Simulation summary

Task: estimate the r²SCAN result for orthorhombic Be1 Ce1 H5 [Imm2].
Answer: resistivity times mean free path along worst axis 138 ×10⁻¹⁶ Ω m² and spin polarisation of current -8 %

Q: What does r²SCAN give for BaSrSnGe [Amm2]?
A: The calculated band gap with spin-orbit coupling is 0.00 eV.

Q: What does r2SCAN+U give for monoclinic Cr1 O8 S2 Sn1 [C2/m]?
A: The field gradient Vzz (S) is -2.46 ×10²¹ V/m², the field gradient's asymmetry (S) is 0.54, the quadrupole coupling size (S) is 4.13 MHz and the highest NQR line (S) is 2.16 MHz.

Q: What does r²SCAN give for VCo4Al5 [P4/mmm]?
A: The formation energy is -0.48 eV/atom.

Q: What does r²SCAN give for tetragonal Ag3 Mg1 Sr2 Zn4 [P-4m2]?
A: The field gradient Vzz (Sr) is 2.22 ×10²¹ V/m², the field gradient's asymmetry (Sr) is 0.45, the quadrupole coupling size (Sr) is 16.4 MHz, the highest NQR line (Sr) is 2.68 MHz, the field gradient Vzz (Mg) is -0.60 ×10²¹ V/m² and the field gradient's asymmetry (Mg) is 0.00.

Task: estimate the r²SCAN result for tetragonal Mg1 Nb2 Pd9 [P4/mmm].
Answer: permittivity at 633 nm (ε1) 5.7 and permittivity at 633 nm (ε2) 42

Q: What does r2SCAN+rVV10 give for monoclinic Br8 Ca1 Pb2 Sn1 [P2/m]?
A: The mean Bader basin volume (Ca) is 14.0 Å³, the mean Bader basin volume (Pb) is 25.3 Å³, the mean Bader basin volume (Sn) is 23.6 Å³ and the mean Bader basin volume (Br) is 40.4 Å³.

Q: What does r²SCAN give for tetragonal Cu1 Fe1 Pd2 [I4/mmm] (remark: metallic, and in good metals electrons carry most of the heat)?
A: The bulk over shear modulus is 2.65, the longitudinal sound speed is 5.15 km/s, the transverse sound speed is 2.58 km/s, the mean sound speed is 2.89 km/s, the Debye temperature is 361 K and the minimum lattice thermal conductivity is 1.0 W/(m K).

Task: estimate the r²SCAN result for Sr8Pd2Au [C2/m].
Answer: formation energy -0.39 eV/atom

Q: What does r2SCAN+U give for Ag3UCl2F6 [C2/m]?
A: The net magnetic moment is 0.08 μB/atom.

Q: What does r2SCAN+rVV10 give for C11H6F5NO2 [P-1]?
A: The energy above hull is 263 meV/atom, the cohesive energy is 5.18 eV/atom and the density is 1.83 g/cm³.

Task: estimate the r2SCAN+U result for tetragonal Ce1 Na1 O4 Ti1 [P4/nmm].
Answer: site moments (Ce) 0.93 μB